Q: What does DFT (r2SCAN) give for a neutral Ga vacancy (site 4 of 4) in Ga2Al2N3As [Cm] (32-atom cell, from the pure elements)?
A: The energy of formation is -0.08 eV.

Task: estimate the DFT (r2SCAN) result for a neutral Cu vacancy (site 3 of 3) in monoclinic MgCu<sub>9</sub>Sn<sub>2</sub> [No. 12] (36-atom supercell, elemental reference states).
Answer: energy of formation 0.89 eV